r2SCAN+rVV10 predicts that a Sb2Te(0001)/RbLaS2(0001) stack has a shortest distance across of 3.82 Å and an interface dipole of 1.92 eV.

r2SCAN+rVV10 predicts that a CoPt(101)/Mg2Sn(111) stack has a shortest distance across of 2.57 Å and an interface dipole of 1.76 eV.

r2SCAN+rVV10 predicts that a Ti2GaN(0001)/CaIn2P2(0001) stack has a shortest distance across of 2.80 Å and an interface dipole of 0.31 eV.

r2SCAN+rVV10 predicts that a TaP(101)/InGaO3(10-10) stack has a shortest distance across of 1.92 Å and an interface dipole of 0.21 eV.

r2SCAN+rVV10 gives P-3m1 NiTe2(0001) on Ibam SiS2(110) a shortest distance across of 3.42 Å and an interface dipole of 0.15 eV.

r2SCAN+rVV10 predicts that a PdCoO2(0001)/MgB9N(0001) stack has a shortest distance across of 2.19 Å and an interface dipole of 0.40 eV.

r2SCAN+rVV10 predicts that a Hf2Si(101)/t-HfO2(001) stack has a shortest distance across of 2.00 Å and an interface dipole of -1.01 eV.

r2SCAN+rVV10 gives a cubic CdS(100)/PdP2O6(010) stack a shortest distance across of 2.31 Å.

r2SCAN+rVV10 predicts that a RhTe(10-10)/PbZrO3(001) stack has a shortest distance across of 3.01 Å and an interface dipole of 0.29 eV.

r2SCAN+rVV10 predicts that a 6H SiC(10-10)/CaSc2O4(101) stack has a shortest distance across of 1.65 Å.

r2SCAN+rVV10 gives a MoP(0001)/Fe2O3(0001) stack a shortest distance across of 2.01 Å and an interface dipole of 0.67 eV.

r2SCAN+rVV10 predicts that a Pd7Se2(001)/monoclinic Al2O3(100) stack has a shortest distance across of 2.22 Å and an interface dipole of 0.52 eV.